1. Mo(NMe2)4 adsorbed on Mo(110), with half a layer of O in threefold hollows (2×1), molecular adsorption, coverage 0.89 nm⁻²: r2SCAN+rVV10 shortest adsorbate–surface N–Mo distance 2.34 angstrom, shortest adsorbate–surface Mo–O distance 2.14 angstrom, largest Mo-N bond length change upon adsorption 0.236 angstrom, largest C-N bond length change upon adsorption 0.023 angstrom